{"formula": "AgSO₃", "sg": "P2₁/c", "xc": "DFT-HSE06", "ion-clamped dielectric constant": 2.77, "index of refraction": 1.66, "n_max − n_min": 0.030, "reflectivity below the band gap": 0.062, "α_el [Å³ per formula unit]": 6.74}
{"formula": "wurtzite CuH", "xc": "DFT-r2SCAN", "rms vibrational amplitude of copper along a single axis at T = 0 K [Å]": 0.057, "rms vibrational amplitude of hydrogen along a single axis at T = 0 K [Å]": 0.130}
{"formula": "Sn₃As₄", "sg": "P4̄3m", "xc": "r2SCAN+rVV10", "rms vibrational amplitude of tin along a single axis at T = 298 K [Å]": 0.108, "rms vibrational amplitude of arsenic along a single axis at T = 298 K [Å]": 0.112}
{"formula": "AgCrZrS₄", "sg": "Imma", "case": "300 K", "xc": "DFT-r2SCAN", "lattice thermal conductivity along the a axis within a single 100 nm grain [W/m-K]": 1.8, "intragranular κ_lat along the b axis (grain size 100 nm) [W/m-K]": 2.0, "intragranular κ_lat along the c axis (grain size 100 nm) [W/m-K]": 1.0}
{"formula": "Pt₂GeO₆", "sg": "C2/m", "case": "n-type conduction", "xc": "HSE06 + SOC", "Seebeck coefficient at 900 K and a carrier concentration of 1e+18 cm⁻³ [uV/K]": -681, "Seebeck coefficient at 900 K and a carrier concentration of 1e+19 cm⁻³ [uV/K]": -484, "Seebeck coefficient at 900 K and a carrier concentration of 1e+20 cm⁻³ [uV/K]": -293, "Seebeck coefficient at 900 K and a carrier concentration of 1e+21 cm⁻³ [uV/K]": -144}
{"formula": "Nb3GaC", "sg": "Cmcm", "xc": "DFT-r2SCAN", "phonon energy at which the cumulative resistivity at 77 K reaches 50% of its total [meV]": 18}
{"formula": "AuRu₂O₃F₆", "sg": "Cm", "case": "F 1s core level, reference: LiF, in space group 225", "xc": "DFT-r2SCAN", "BE shift [eV]": 0.85, "ΔBE (initial-state contribution) [eV]": 3.58, "final-state part of the XPS binding energy shift [eV]": -2.73}
{"formula": "Sc2S3-type Lu₂Se₃", "case": "300 K", "xc": "r2SCAN+rVV10", "median phonon MFP for thermal transport [nm]": 65, "v_median of heat-carrying phonons [km/s]": 1.8, "median heat-carrier lifetime [ps]": 30}
{"formula": "BaO2", "sg": "C2/c", "xc": "DFT-r2SCAN", "average on-site harmonic force constant for barium [N/m]": 105, "average on-site harmonic force constant for oxygen [N/m]": 175}
{"formula": "K₃Si(NO₃)F₆", "sg": "P6₃/mmc", "case": "p-type conduction", "xc": "HSE06 + SOC", "remark": "The holes are so heavy that they may hop rather than move in bands, which the calculation assumes", "Seebeck coefficient at 600 K and a carrier concentration of 1e+18 cm⁻³ [uV/K]": 740, "Seebeck coefficient at 600 K and a carrier concentration of 1e+19 cm⁻³ [uV/K]": 542, "Seebeck coefficient at 600 K and a carrier concentration of 1e+20 cm⁻³ [uV/K]": 343, "Seebeck coefficient at 600 K and a carrier concentration of 1e+21 cm⁻³ [uV/K]": 141}
{"formula": "YMoB₄", "sg": "Pbam", "xc": "HSE06 + SOC", "intrinsic electrical conductivity divided by the relaxation time at 300 K [×10¹⁸ per Ω m s]": 0.00015, "intrinsic electrical conductivity divided by the relaxation time at 600 K [×10¹⁸ per Ω m s]": 0.085, "intrinsic electrical conductivity divided by the relaxation time at 900 K [×10¹⁸ per Ω m s]": 0.85}
{"formula": "BiPO4", "sg": "P21/m", "case": "at 600 K", "xc": "DFT-r2SCAN", "a-axis lattice thermal conductivity [W/m-K]": 1.6, "κ_ph ∥ b [W/m-K]": 1.5, "lattice thermal conductivity κ_l in the c direction [W/m-K]": 2.1}